KF (No. 225); HSE06@PBE; calculated band gap 8.4 eV [experiment: band gap 11.0 eV (rock-salt, approximate)]
Mo3WS8 (No. 25), under biaxial strain of +3% in the (010) plane, other dimensions fixed; HSE06@PBE; calculated band gap 0.9 eV
delafossite TaAgN2, under biaxial strain of +1% in the (11-20) plane, other dimensions fixed; SCAN; calculated band gap 1.1 eV
Ba2TiSnO6 (P4/mmm), +1.6% biaxial strain in the (100) plane, other dimensions held; PBEsol; calculated band gap 1.6 eV